Formula	Symmetry	System	Theory	Result
AgBiO2	C2/m	-	HSE06@PBE	calculated band gap 2.23 eV
Ti6CN5	P-3m1	keeping the Hf6CN5 lattice	WC	density of states within about 0.4 eV of the Fermi level 0.504 states/eV per atom